{"formula": "VCuK2S4", "sg": "Fddd", "xc": "r²SCAN+rVV10", "shear modulus [GPa]": 13.5, "Young's modulus [GPa]": 34.6, "Poisson ratio": 0.28, "density [g/cm³]": 2.78, "hydrostatic bulk modulus [GPa]": 24.4, "universal anisotropy index": 1.7}
{"formula": "Ag3Y2SbSe6", "sg": "C2/m", "xc": "r2SCAN meta-GGA", "shear modulus [GPa]": 18.5, "Young's modulus [GPa]": 50.5, "Poisson ratio": 0.36, "density [g/cm³]": 6.31, "hydrostatic bulk modulus [GPa]": 60.4, "universal anisotropy index": 1.3}